tetragonal Li$_2$SrNb$_2$O$_7$ (I4/mmm), +0.5% (001) biaxial strain / GW (G0W0@PBE) / theoretical smallest direct gap: 3.454 eV